Computed values

DFT (PBEsol) predicts that CsRb3H4 [Pm-3m] has a one-third of the trace of the high-frequency dielectric tensor of 3.042.